crystal, symmetry, system, functional, remark, result
monoclinic Mg₆Te₅Se, C2/m, uniaxial [010] strain of -1.2%, DFT-HSE06, -, mean atomic volume 24.9 Å3/atom
ScTa2Ga4, I4/mmm, +1.5% biaxial strain in the (001) plane, DFT-PBEsol, -, calculated E_gap 0.00 eV
tetragonal CdZn₃O₄, P-4m2, -2.25% biaxial strain parallel to (001), DFT-PBEsol, -, reflectivity R(λ = 589 nm) 14.43 %; refractive index at a wavelength of 589 nm 2.064; absorption index k at 589 nm 0.510; refractive index at a wavelength of 193 nm 2.010; absorption index k at 193 nm 0.576; strong-absorption onset (α = 10 μm⁻¹) 1.592 eV
tetragonal K₂GeI₆, I4/m, -, DFT-r2SCAN, doubtful, reciprocal of the direction-averaged inverse hole effective mass 1.706 m0
trigonal CuZnInO₃, P3m1, -, optB88-vdW, doubtful: it includes the strain energy of another functional's geometry, formation enthalpy -1.22 eV/atom
rhombohedral RbLi₂LaCl₆, R-3, -, SevenNet-l3i5 (machine-learned potential), without LO-TO splitting, highest phonon wavenumber at q = 0 (without LO–TO splitting) 274 cm⁻¹
CuCrTe2, R-3m, -, DFT-r2SCAN, -, mean atomic volume 27.5 Å3/atom
orthorhombic CaScAgTe₃, Cmcm, -, DFT-PBEsol, doubtful: the gap is so narrow that the bands may be inverted, average electron effective mass 0.59 m0